Simulation summary

barium platinum silicide Ba2Pt6Si [C2/m, monoclinic]
functional: PBEsol
mean distance d_avg of the 17 nearest atoms from the Ba site: 3.353 Å